First-principles data

Calculations on the reaction BH3(g) + H* → BH2* + H2(g) (exchange with a surface group; the two bonds swap partners) at a surface Si atom at a step's edge on H-terminated Si(001)-(2×1) with nonrebonded SB steps (4.73 nm² cell) with r²SCAN+rVV10 (remark: not checked against measurements; a higher saddle may lie on the way; the saddle covers only a later part of the step; the saddle covers only part of the step) yield an energy barrier of the reverse surface reaction, from adsorbed products of 0.15 eV.

Calculations on •Si≡(Ge,O,Si) dangling bond near the interface of the HfO2/SiO2/Si0.75Ge0.25(001) stack with the Si0.75Ge0.25 strained to Si (0.6 Å into the Si0.75Ge0.25 from interface 1, the upper (001) face of Si0.75Ge0.25 against SiO2, total charge 0, reaction: Si-H + H2S → Si-SH + H2) with r2SCAN meta-GGA (remark: one path at one site in one model; an end point may not be fully relaxed; the products have a lower arrangement; not checked against measurements) yield an activation energy for the reverse reaction, Ea,r of 2.22 eV.

Calculations on the etch step *AlBr + HBr(g) → *AlBr-Br + H (on 1 Br) (HBr splitting its H-Br bond; once the site has reacted with 1 HBr) on bare amorphous Al2O3 (at a site with one Al that starts bonded to O at 1.71, O at 1.79, O at 1.82 and Br at 2.27 Å, 1.11 nm² cell) with HSE06-D3(BJ)//r²SCAN+rVV10 (remark: not checked against measurements; a lower path may exist; one patch of a glass that a learned potential made; other bonds change too; the product isn't quite the equation's) yield a ΔE‡_rev of 0.73 eV.

With r²SCAN+rVV10, we obtain for the reaction O-H* + Ti(NEtMe)4 → O-Ti(NEtMe)3* + HNEtMe (first ligand exchange) on α-cristobalite SiO2(101) surface with 4.9 single silanol groups/nm² (1.63 nm² cell) (remark: this method missed its lab check on barriers; a higher saddle may lie on the way; the saddle covers only a later part of the step; the saddle covers only part of the step) a reverse energy barrier from the product state before desorption of 0.63 eV.

With r²SCAN+rVV10, we obtain for an In-centred dangling bond with As₂O₂ back-bonding near the In-terminated InAs(001)/Al2O3 interface (1.0 Å into the InAs from interface 1, the upper cation-terminated (001) face of InAs against Al2O3, total charge 0, reaction: In• + H2O → In-OH + H) (remark: one path at one site in one model; the released atom ends up bonded, not free; the climb out of an intermediate well exceeds this barrier; more than one step, with one saddle converged; not checked against measurements) an activation energy for the reverse reaction, Ea,r of 0.04 eV.

Calculations on the etch step (*Ge)GeF3 + HF(g) + NH3(g) → *GeH + GeF4(g) + NH3(g) (HF breaking the last Ge-Ge back bond, with NH3 as the proton's relay; once the site has reacted with 2 HF) on Ge(111), with one H on each top Ge atom (1.25 nm² cell) with HSE06-D3(BJ)//r²SCAN+rVV10 (remark: r2SCAN+rVV10 missed its lab check on barriers; a higher saddle may lie on the way; a lower path may exist; may include the relief of strain in an etched pit; the saddle covers only a later part of the step; the saddle covers only part of the step) yield a backward activation energy Ea,b (adsorbed products as reference) of 0.61 eV.

With HSE06 hybrid DFT, we obtain for O-vacancy defect near the interface of an amorphous La2O3 film on amorphous SiO2 (1.2 Å into the amorphous SiO2 from interface 1, total charge 0, reaction: Si-Si + HF → Si-F + H-Si) (remark: one path at one site in one model; may include a change elsewhere in the stack; the products have a lower arrangement; not checked against measurements) an activation energy for the reverse reaction, Ea,r of 2.77 eV and a reaction energy of -1.17 eV.

With r²SCAN+rVV10, we obtain for the etch step *GaCl + HCl(g) → *GaCl-Cl + H (on 1 As), where Cl is shared with Ga (HCl splitting its H-Cl bond; once the site has reacted with 1 HCl) on adsorbate-free GaAs(110) (1.35 nm² cell) (remark: not checked against measurements; a barrierless path may exist; a higher saddle may lie on the way; a lower path may exist; the molecule first splits at other atoms; the saddle covers only a later part of the step; the saddle covers only part of the step) a ΔE‡_rev of 0.13 eV.

With r2SCAN meta-GGA, we obtain for an O vacancy near the interface of orthorhombic Hf0.5Zr0.5O2(100) on amorphous Al2O3 (1.3 Å into the amorphous Al2O3 from interface 1, total charge +1, reaction: H in the O vacancy → the vacancy + H on a nearby anion) (remark: one path at one site in one model; the end is hardly a minimum; not checked against measurements) an activation energy for the reverse reaction, Ea,r of 0.03 eV and a reaction energy of 2.33 eV.

Calculations on an N dangling bond (backed by three Ga) near the interface of HfO2 on GaN(0001) (1.2 Å into the GaN from interface 2, the N face, (000-1), of GaN against HfO2, total charge 0, reaction: N• + H2 → N-H + H) with RPBE (remark: one path at one site in one model; the released atom ends up bonded, not free; the products have a lower arrangement; not checked against measurements) yield an activation energy for the reverse reaction, Ea,r of 2.18 eV and a reaction energy of -1.95 eV.

With r2SCAN meta-GGA, we obtain for a regular O atom near the interface of Al2O3 on cation-terminated In0.5Ga0.5As(001) (0.5 Å into the amorphous Al2O3 from interface 1, the upper cation-terminated (001) face of In0.5Ga0.5As against Al2O3, total charge +1, reaction: H in a bond of the channel → H on the interface's O) (remark: one path at one site in one model; the bonds that change differ from those named; the products have a lower arrangement; not checked against measurements) an activation energy for the reverse reaction, Ea,r of 0.40 eV and a reaction energy of 0.45 eV.

With HISS, we obtain for V_N near the SiO2/Al0.25Ga0.75N interface on the polar faces of Al0.25Ga0.75N (3.9 Å into the Al0.25Ga0.75N from interface 1, the metal face, (0001), of Al0.25Ga0.75N against SiO2, total charge +1, reaction: the N vacancy + H2 → 2 H on its cations) (remark: one path at one site in one model; the H2 is bound to the site; an end point may not be fully relaxed; more than one step, with one saddle converged; the path dips below its end; not checked against measurements) an activation energy for the reverse reaction, Ea,r of 1.87 eV.